Compound	Symmetry	Functional	Electron-polaron mass m_pol [m_e]
monoclinic Li4Sr3Si2N6	C2/m	DFT (r2SCAN)	1.9